{"formula": "WIrO4", "sg": "Cmmm", "xc": "MACE-MPA-0 (machine-learned potential)", "remark": "doubtful: it relaxed to a cell whose proportions differ from the given one's by over 8%", "atomic volume [Å^3/atom]": 11.7}
{"formula": "(100)-oriented Ruddlesden–Popper LiLaTiO₄ surface", "case": "3.8 Å thick film", "xc": "PBEsol+U", "ionisation energy [eV]": 5.73}
{"formula": "Y₂ScNbO₇", "sg": "Cm", "xc": "MACE-MPA-0 (machine-learned potential)", "remark": "without LO-TO splitting", "highest Γ-point phonon frequency [cm⁻¹]": 823}
{"formula": "(11-20)-oriented HfTi₂ surface", "sg": "P-6m2", "case": "7.0 Å thick film", "xc": "PET-OMAD-S (machine-learned potential)", "specific surface energy [J m-2]": 1.91}
{"formula": "Fe₅Co", "sg": "Cmmm", "xc": "GGA-PBEsol", "length of lattice vector a [Å]": 2.791, "unit-cell parameter b [Å]": 11.90, "cell length c [Å]": 3.958, "crystal density [g/cc]": 8.544, "mean NN distance [Å]": 2.419, "smallest interatomic separation [Å]": 2.418}
{"formula": "In2SeS", "case": "As substituting for Se in a sheet, 1 in 8", "xc": "GGA-PBEsol", "length of lattice vector a [Å]": 3.945, "unit-cell parameter b [Å]": 6.828, "separation of the outermost nuclei along the surface normal [Å]": 5.441, "doped-site bond distance d_avg, averaged over the 3 nearest neighbours [Å]": 2.581, "ΔA_atom/A_atom [%]": 1.274}
{"formula": "CoNiB₂", "sg": "Amm2", "xc": "GGA-PBEsol", "atomic volume [Å^3/atom]": 7.7}
{"formula": "ScGaO₃", "sg": "R-3", "xc": "r2SCAN meta-GGA", "remark": "doubtful: it includes the strain energy of another functional's geometry", "ΔHf [eV per atom]": -2.94}
{"formula": "(11-20)-oriented Mg₃ZnO₄ surface", "sg": "P3m1", "case": "6.6 Å thick film", "xc": "GGA-PBE", "ionisation energy [eV]": 5.50}
{"formula": "Ge₅SiN₈", "sg": "Pm", "case": "S dopant on a N site (S_N) (site 2 of 8), 1 out of 16", "xc": "PET-OMat-S+D3(BJ) (machine-learned potential)", "substitution energy E_sub [eV]": 1.88}
{"formula": "MgCd₂ZnS₄", "sg": "Pm", "case": "neutral vacant Mg site (Va_Mg), -1.2% biaxial strain in the (001) plane ({10-10} of the parent hexagonal lattice), 32-atom supercell", "xc": "r2SCAN meta-GGA", "remark": "doubtful: the moment doesn't fit the electron count, so bands are partly filled on this k-mesh", "total magnetization of the cell [μB]": 1.779, "largest local spin magnetic moment μ_spin [μB]": 0.218}
{"formula": "WMoS₃Te", "sg": "P3m1", "case": "Sb dopant on a Te site (Sb_Te), 1 out of 4", "xc": "PBE+D3(BJ)", "length of lattice vector a [Å]": 3.212, "cell length c [Å]": 12.51, "doped-site bond distance d_avg, averaged over the 3 nearest neighbours [Å]": 2.806, "atomic volume change ΔΩ/Ω0 [%]": -0.832}
{"formula": "Nb", "sg": "Im-3m", "case": "(001) surface, 14.7 Å film", "xc": "GGA-PBEsol", "density of electronic states g(E) within roughly 0.2 eV on either side of the Fermi level [states/eV per atom]": 1.157}
{"formula": "WMoTe₄", "sg": "C2/m", "case": "ultrathin sheet, 1L", "xc": "HSE06@PBE", "electron affinity χ [eV]": 3.21}
{"formula": "MoW₂Se₃Te₃", "sg": "Cm", "xc": "DFT-LDA", "remark": "doubtful", "effective mass of electrons [m₀]": 0.54}
{"formula": "(11-20)-oriented anti-CdCl2-type Cs₂O surface", "sg": "R-3m", "case": "10.3 Å thick film", "xc": "GGA-PBEsol", "ionisation energy [eV]": 2.27}
{"formula": "ZrSSe", "sg": "P-3m1", "case": "sheet, 1 layer", "xc": "PBE+D3(BJ)", "electron affinity χ [eV]": 5.18}
{"formula": "LiGeSiN3", "sg": "Cm", "xc": "GGA-PBE", "⟨ε∞⟩": 4.719, "isotropically averaged refractive index n(λ → ∞)": 2.172}
{"formula": "behierite (BTaO₄)", "case": "(110) facet, 13.2 Å thick film", "xc": "r2SCAN meta-GGA", "computed energy band gap [eV]": 3.81}
{"formula": "Hf₂TiVO₈", "sg": "Cmm2", "case": "neutral vacant O site (Va_O) (site 2 of 4), 24 atoms per supercell", "xc": "GGA-PBE", "total magnetization of the cell [μB]": 4, "largest local spin magnetic moment μ_spin [μB]": 1.586}
{"formula": "Cd₃ZnS₃Se", "sg": "P3m1", "xc": "HSE06@PBE", "computed largest spacing between adjacent energy levels near the Fermi level [eV]": 1.972, "computed E_LUMO − E_HOMO [eV]": 1.972}
{"formula": "C", "sg": "Ia-3", "case": "(001) surface, 6.7 Å film, hydrogen-capped", "xc": "rSCAN", "computed direct band gap [eV]": 2.975, "measured": "bulk C (diamond, Fd-3m): smallest direct gap = 7.12 eV (onset of direct absorption, natural diamond, optical absorption)"}
{"formula": "orthorhombic Mo₂C", "xc": "GGA-PBE", "ΔHf [eV per atom]": -0.19, "measured": "formation enthalpy = -52.3 kJ/mol (orthorhombic, 298 K)"}
{"formula": "Mg₂Br₃Cl", "case": "ultrathin sheet", "xc": "GGA-PBEsol", "mean 2D Young's modulus [N/m]": 28.50, "mixing energy relative to isostructural MgCl₂ and MgBr₂ sheets [meV/atom]": 12.16}
{"formula": "(110)-oriented Ti₃Mo₄ surface", "sg": "C2/m", "case": "8.5 Å thick film", "xc": "GGA-PBE", "specific surface energy [J m-2]": 2.56}
{"formula": "WMoGeSi3", "sg": "P4mm", "xc": "r2SCAN meta-GGA", "length of lattice vector a [Å]": 3.237, "cell length c [Å]": 7.911}
{"formula": "sinoite (Si₂N₂O)", "case": "(110) facet, 4.7 Å thick film", "xc": "RPBE", "remark": "doubtful: it includes the strain energy of another functional's geometry", "specific surface energy [J m-2]": 1.74}
{"formula": "CsNaF₂", "sg": "R-3m", "xc": "r2SCAN meta-GGA", "remark": "doubtful: it includes the strain energy of another functional's geometry", "ΔHf [eV per atom]": -2.80}
{"formula": "NiAl", "case": "slab cut parallel to the (11-20) plane, approximately 8 Å thick, {110} in cubic notation, with indium replacing the outermost aluminum", "xc": "r2SCAN meta-GGA", "work function φ [eV]": 4.31}
{"formula": "Hf₂ZrSi₃N₈", "sg": "P1", "case": "neutral vacant N site (Va_N) (site 1 of 8), 28 atoms per supercell", "xc": "HSE06 hybrid DFT", "computed E_LUMO − E_HOMO [eV]": 1.024, "total magnetization of the cell [μB]": 1, "largest local spin magnetic moment μ_spin [μB]": 0.055}
{"formula": "MnFeCoSi", "sg": "F-43m", "case": "neutral Co-on-Si antisite defect (Co_Si), 32 atoms per supercell", "xc": "DFT-LDA", "remark": "doubtful", "density of electronic states g(E) within roughly 0.4 eV on either side of the Fermi level [states/eV per atom]": 1.058, "total magnetization of the cell [μB]": 31.18}
{"formula": "TiMo₃CN₃", "sg": "P3m1", "case": "P dopant on a C site (P_C), 1 out of 4", "xc": "GGA-PBE", "density of electronic states g(E) within roughly 0.4 eV on either side of the Fermi level [states/eV per atom]": 0.375}